DFT results

We ran DFT (LDA) on perovskite-phase GdScO3 (biaxially strained (110) film, ε = -2%, Pnma structure, apc ≤ bpc, single domain, clamped (constant strain), T = 0 K) (remark: not checked against measurements) and found that its minimum eigenvalue of the total (electronic + ionic) dielectric tensor is 21.7, its middle principal value of the diagonalised static permittivity tensor is 24.8 and its largest principal static dielectric constant is 25.9.
When the reaction SiI3OH* → SiI3* + OH* on Si-terminated hexagonal MoSi2(10-11) is calculated with RPBE//rev-vdW-DF2 (remark: the surface itself rearranges; the reactant is unbound in this method, so this means little), the activation barrier relative to the adsorbed reactant is 1.35 eV.
We ran DFT (r2SCAN) on a Ga atom (bonded to 6 O at 1.92 to 2.12 Å) in Ga2O3 in the amorphous phase (quenched sample no. 7, free of defects) (remark: such values missed their lab check; a learned potential made the glass) and found that its ⁷¹Ga QCC (C_Q) is -17.8 MHz and its asymmetry parameter of the nuclear quadrupole interaction is 0.52.
We ran DFT (r2SCAN) on an In atom (bonded to 6 O at 2.08 to 2.55 Å) in a-InZnO (In:Zn = 5:1) (quenched sample no. 4, free of defects) (remark: such values missed their lab check, which had only other elements; a learned potential made the glass) and found that its C_Q (e²qQ/h) of ¹¹⁵In is -202 MHz and its asymmetry parameter of the nuclear quadrupole interaction is 0.65.
When the aqueous-phase reaction of HF plus H3O⁺ with the tin silicate model cluster Sn(OH)3–OSi(OH)3 that breaks the Sn–O bond (1 M pre-complexed etchant, +3 explicit H2O, new metal-ligand bond forms first) is calculated with ωB97M-V/SMD//B3LYP-D4 (remark: this method missed its lab check; the metal has fewer neighbors than in many solids, so may react far more easily than its film; the metal may hold too few waters; ωB97M-V's barriers on metals are below measured ones; forms with a further bridge, which can be much lower, were left out), the ΔE‡_elec(gas) contribution to ΔG‡ (25 °C) is 87.5 kJ mol⁻¹, the implicit solvation contribution to the free energy barrier at 25 °C is -32.9 kJ mol⁻¹, the ΔZPE term of the free-energy barrier ΔG‡ at 25 °C is 3.8 kJ mol⁻¹, the finite-temperature enthalpy correction to the Gibbs free energy barrier (without ZPVE) at 25 °C is -2.5 kJ mol⁻¹ and the entropic barrier −TΔS‡ at 25 °C is 5.9 kJ mol⁻¹.
When a pair made of a Mn atom occupying a Ga lattice site and a F interstitial (Mn_Ga–F_i) in wurtzite gallium nitride in P63mc (charge +1, spin 1, about Cs symmetry, nucleus: Mn with 1 F at 1.85 Å and 4 N at 1.87 to 1.91 Å, part of the defect and with the most spin) is calculated with DD-PBE0 on HSE06 geometries (remark: may be spin-contaminated), the Voronoi atomic spin population ρ is 2.533 electrons.
We ran DFT (r2SCAN) on migration of the P interstitial in orthorhombic molybdenum mononitride (MoN) in Pnma (at rest P takes a site of N and pushes that atom out, at the highest saddle for diffusion in three dimensions, P next to 1 N, host Mo displaced off the lattice sites) (remark: rough, from a coarse k-mesh) and found that its V_rel is 23.1 Å^3.
When an ordered monolayer of the amine C6H7N (R-NH2 → RNH2*, R = phenyl) on bare tetragonal SrTiO3(001), SrO-ended (2.2 molecules/nm², 2 per cell) is calculated with rev-vdW-DF2 (remark: this kind of calculation missed its lab check; such changes were mostly too negative; protons moved, so the layer isn't quite the equation's product), the work function change upon coating (vacuum level shift, no band bending) is 0.94 eV.
When the first intermediate in the aqueous cleavage of the Si-N bond of Si(NHSiH3)2(NH2)-NHSiH3 (a cluster model of silicon nitride) by HF2⁻ with NH4⁺ (3 further explicit waters, etchant at 1 mol/L, its parts already together, associative path; at this point: adduct) is calculated with ωB97M-V/SMD//B3LYP-D4, the WBI(Si–N_leaving) is 0.75, the IAO charge on the central Si atom is 1.74 e, the IAO-derived partial atomic charge on the N being displaced is -1.18 e and the Si–F Wiberg index for the newly created bond is 0.43.
When cubic cobalt monosilicide (CoSi) in P213 (B20 structure, shear on the (001) plane in the [010] direction, all other stress components relaxed to zero) is calculated with DFT (r2SCAN), the energy increase ΔE relative to the unsheared crystal at 16.4% shear strain is 105.8 meV/atom, the energy increase ΔE relative to the unsheared crystal at 17.5% shear strain is 117.7 meV/atom and the energy increase ΔE relative to the unsheared crystal at 21% shear strain is 152.5 meV/atom.
We ran HSE06 on r2SCAN+rVV10 geometries on wurtzite BeO with Mg on 25% of the cation sites (stress-free, one quasi-random Be36Mg12O48 cell, lowest unconstrained path found for polarization reversal in 48 formula units) (remark: not checked against measurements) and found that its ferroelectric switching barrier is 37.6 meV per formula unit.
We ran rev-vdW-DF2 on HCOO on Ir(111) at an initial Cp coverage of 1.9 nm⁻² (surface cell area 1.61 nm²) (remark: the layer has a lower arrangement that the search missed) and found that its minimum adsorbate–surface O–Ir distance is 2.14 Å, its internal O-C bond length of the adsorbate is 1.27 Å and its internal C-H bond length of the adsorbate is 1.11 Å.
When SiH3SiH2 adsorbed on the Rh(211) surface with 1.7 preadsorbed acetylacetonate ligands per nm² (1.78 nm² cell, acac: acetylacetonate) is calculated with optB88-vdW//rev-vdW-DF2 (remark: the same calculation in rev-vdW-DF2 missed its lab check on clean surfaces; an adsorbed state may be short-lived; the clean surface was searched harder than the layer; the clean surface's cell may differ in width), the ΔE_ads relative to the clean surface (positive = weaker adsorption) is 0.87 eV.
When a Ga atom (bonded to 4 O; 2.57 Å from the defect) at interstitial H (charge -1; as H on metal; nearest metals Ga at 1.5 Å, Ga at 2.6 Å, Ga at 2.9 Å, In at 2.9 Å and Ga at 3.0 Å) in a-InGaO (In:Ga = 1:1) is calculated with LAK on r2SCAN geometries (remark: such values missed their lab check; a learned potential made the glass; usually not the lowest form at this charge; includes a lasting rearrangement of the glass), the ⁷¹Ga QCC (C_Q) is 35.4 MHz.
When SrTiO3 in the perovskite structure with 4 Ba and 4 Zr substituting for Sr and Ti, respectively, per 8 f.u. (SG P1, 1 SQS cell, unstressed, pc axes a ≤ b ≤ c) is calculated with DFT (PBEsol) (remark: not checked against measurements; the cell is polar, so this may be a frozen ferroelectric's response; omits the quantum motion that keeps real SrTiO3 non-polar; includes local shifts around the defects), the ionic polarization P_ion (nominal charges) is 14.4 μC/cm².
We ran DD-PBE0 on HSE06 geometries on a pair made of a Be atom occupying a Si lattice site and a vanadium atom occupying a Si lattice site in 4H-silicon carbide (4H polytype, charge -2, spin 1/2, on the hexagonal site of Si and the quasi-cubic site of Si, about Cs symmetry, nucleus: Si with 4 C at 1.85 to 1.89 Å, 3.15 Å from the atom with the most spin, mean of 2 alike) and found that its Voronoi atomic spin population ρ is 0.007 electrons.
We ran r2SCAN on HSE06 geometries on a pair made of a Mg atom occupying an In lattice site and a N atom occupying an O lattice site (Mg_In–N_O) in bixbyite indium oxide in Ia-3 (charge +2, spin 1, on the In site with 6 O at a mean 2.19 Å, about C1 symmetry, nucleus: In with 5 O at 2.07 to 2.19 Å, 3.07 Å from the atom with the most spin) and found that its e²Qq/h of ¹¹⁵In is -112 MHz and its Voronoi atomic spin population ρ is 0.001 electrons.
We ran r2SCAN+rVV10 on Nb/1T-TiS2 monolayer with one upper-face S monovacancy (one Nb atom, no substrate) (transition-state structure for through-plane migration across the sheet) and found that its distortion energy of the sheet is 4.33 eV.
When a regular Si atom (as a self-trapping site) near the interface of SiO2 on Si3N4 (5.4 Å into the amorphous Si3N4 from interface 1, at a site bonded to 4 N, Fermi level at the VBM of amorphous Si3N4) is calculated with hybrid DFT (HSE06) (remark: one site in one model; the carrier is trapped on other atoms nearby; not checked against measurements), the formation energy relative to the as-built neutral site at charge -1 is 3.32 eV.
We ran r2SCAN+rVV10 on a single Co adatom on Mo(110) with 0.25 ML Bi substituted into the top layer (remark: a lower site may have been missed; the adatom is metastable, as it's lower once it enters or rearranges the surface; functionals disagree on its spin; the added element's arrangement is assumed) and found that its shortest adatom–Mo bond length at the global-minimum site is 2.50 Å, its had at the global-minimum site (zero at the clean surface's outermost atom) is 0.86 Å, its QTAIM (Bader) charge at the minimum-energy site is -0.19 e and its magnitude of the adatom's Hirshfeld magnetic moment (spin only) at the lowest-energy site is 1.93 μB.
When a P atom occupying a Si lattice site (P_Si) in zircon (ZrSiO4) (charge +1, D2d symmetry, local vibrational mode: the only one) is calculated with PBEsol at r2SCAN's lattice (remark: its lab check passed, but had no case like this; may lie within the host's longitudinal optical band), the harmonic frequency ω is 1106 cm⁻¹.
We ran DFT (r2SCAN) on interstitial Cu at the core of the 30° Shockley partial dislocation with Al core atoms in cubic aluminum arsenide (AlAs) in F-43m (Burgers vector 1/6⟨112⟩, line along ⟨110⟩, glide plane (111), core structure: glide set, with its core atoms paired along the line, one defect per 16.1 Å of line) and found that its shortest interatomic distance to Cu at the core in charge state +1 is 2.37 Å, its q_Löwdin(Cu) at the dislocation core, defect charge q = +1 is 0.80 e, its distance of the lowest-energy site from the dislocation core centre, charge state +1 is 1.4 Å and its excess Voronoi volume of its most stable site in the clean dislocation core, for charge state +1 is 3.6 %.
We ran HSE06 on r2SCAN+rVV10 geometries on wurtzite AlN with Be on 12.5% of the cation sites and Zr on 12.5% of the cation sites (stress-free, one quasi-random Al36Be6Zr6N48 cell, uniform polarization reversal through the layered hexagonal structure) (remark: not checked against measurements) and found that its ferroelectric switching barrier is 168.4 meV per formula unit.
When an O atom (bonded to 1 In, 2 Ga and 1 Zn; 2.37 Å from the defect) at an O vacancy holding two H (charge 0; as two H on metals; the missing O was bonded to 2 Ga and 2 Zn; nearest metals Zn at 1.9 Å, Ga at 2.0 Å, Ga at 2.1 Å, Zn at 2.4 Å and Zn at 3.4 Å) in amorphous In-Ga-Zn-O (In:Ga:Zn = 1:3:2) is calculated with DFT (r2SCAN) (remark: such values missed their lab check; a learned potential made the glass), the ¹⁷O C_Q is 3.43 MHz and the asymmetry parameter of the nuclear quadrupole interaction is 0.37.
We ran hybrid DFT (HSE06) on O_i in the interfacial region of Al2O3 on Si(001) (0.7 Å into the Si from interface 2, the lower (001) face of Si against Al2O3, bonded to 2 Si at charge 0) (remark: one site in one model) and found that its integrated spin density in charge state 0 is 0.00 μB, its shortest bond length of the O atom, to Si, charge state 0 is 1.608 Å and its IAO-based partial atomic charge on O at total charge 0 is -0.90 e.
When anatase TiO2 (I41/amd) with Ce on 3.12% of the Ti sites (9.1×10²⁰ cm⁻³) (periodic array of neutral dopants, at the undoped r2SCAN lattice, no spin-orbit coupling) is calculated with DFT (r2SCAN) (remark: not checked against measurements), the EV(doped) − EV(undoped) with the host cores aligned is -0.019 eV, the remaining spectral weight at the top of the valence band is 96 %, the Ce character of the VBM is 1.5 %, the ΔEC on doping (host-core aligned) is 0.029 eV, the unfolded weight at the conduction band edge Ec is 93 % and the Ce-projected weight of the conduction-band edge is 0.2 %.
We ran PBEsol ΔSCF on r2SCAN geometries on an N atom (bonded to 4 Ta at 2.03 to 2.38 Å and 1 La at 2.51 Å; bonded to the added La; in the electrode's outer plane) at La on Ta's site (0.8 Å outside the electrode's outer plane) in a stack of TaN(001)/a-Al2O3/TaN(001) stack with 4.8 extra O atoms per nm² (remark: atoms' shifts narrowly missed their lab check; one small model of the interface; the stack has a lower, rebuilt form; includes a wider rearrangement of the stack; atoms move off their sites) and found that its N 1s BE (vs. EF, calibrated to one measured line) is 397.21 eV, its N 1s BE shift vs. the mean BE inside the defect-free electrode is -1.21 eV, its initial-state N 1s CLS vs. the mean electrode-interior line without the defect is -1.23 eV and its N 1s BE shift due to core-hole screening, relative to the mean line inside the electrode with the defect absent is 0.02 eV.
We ran RPBE on r2SCAN geometries on the recoil ejection of Mo from the surface of bare β-Mo2N(001) (primary knock-on atom Mo, 0.43 Å deeper than the outermost atom, 2 Mo–N bonds to the slab, directed along the normal toward vacuum, 1.44 nm² cell, 0 K) (remark: not checked against measurements) and found that its frozen-geometry removal energy E_rem of neutral Mo is 7.34 eV.
When a pair made of an Al atom occupying a Hf lattice site and an Y atom occupying a Hf lattice site (Al_Hf–Y_Hf) in ferroelectric orthorhombic hafnium oxide (charge -1, spin 1/2, about C1 symmetry, nucleus: Hf with 7 O at 2.06 to 2.30 Å, 3.58 Å from the atom with the most spin) is calculated with DD-PBE0 on HSE06 geometries (remark: this charge is never the stable one; the electron may be partly the host's own), the Voronoi atomic spin population ρ is -0.001 electrons.
We ran ωB97M-V/SMD//B3LYP-D4 on the third intermediate in the aqueous cleavage of the Ge-N bond of GeF3-NH2 (a cluster model of the oxidised surface of a nitride of Ge) by HF (3 further explicit waters, etchant at 1 mol/L, associative path; at this point: adduct) and found that its WBI(Ge–N_leaving) is 0.50, its IAO charge on the central Ge atom is 1.85 e, its IAO-derived partial atomic charge on the N being displaced is -0.75 e and its Ge–O Wiberg index for the newly created bond is 0.42.
When a pair made of substitutional Mg and a single vacancy (Mg_C–V_C) in diamond (carbon) (μ_tot(q = 0) = 0 μB, μ_tot(q = -1) = 1 μB, q = -1 in a metastable atomic configuration) is calculated with HISS (remark: may be a broken-symmetry spin state; such values missed their lab check), the relaxation energy in charge state 0, from the equilibrium geometry of charge state -1 is 0.21 eV, the Huang–Rhys factor S for relaxation in charge state 0 from the geometry of charge state -1 is 2.7, the effective vibrational energy ħΩ of the charge 0 state along the 0/-1 configuration coordinate is 76 meV, the relaxation energy in charge state -1, from the equilibrium geometry of charge state 0 is 0.21 eV, the Huang–Rhys factor S for relaxation in charge state -1 from the geometry of charge state 0 is 2.7 and the effective vibrational energy ħΩ of the charge -1 state along the 0/-1 configuration coordinate is 80 meV.
When a van der Waals stack of two oppositely oriented MgBr2 monolayers in the AbC AcB arrangement (stacking sequence read from the bottom up, capital letters denote anions) is calculated with HSE06 on r2SCAN+rVV10 geometries (remark: not checked against measurements), the interlayer electrostatic potential difference (top minus bottom, averaged over each layer's atoms) is -3.9 mV.